Calculated properties

H/Si(110), reaction GeCl2(g) + H* → GeHCl2* (insertion in a surface bond) at a surface Si atom, 1.25 nm² surface cell by transition-state theory on r2SCAN+rVV10 (remark: not checked against measurements) => log rate (base 10, s⁻¹ per free site) with the gas at 1 Torr as the initial state, at 400 °C -4.5, log rate (base 10, s⁻¹ per free site) with the gas at 1 Torr as the initial state, at 600 °C -3.1, log rate (base 10, s⁻¹ per free site) with the gas at 1 Torr as the initial state, at 800 °C -2.1, log rate (base 10, s⁻¹ per free site) with the gas at 1 Torr as the initial state, at 1000 °C -1.5, log10(k/s⁻¹) from the adsorbed state at 400 °C 3.2, log10(k/s⁻¹) from the adsorbed state at 600 °C 5.3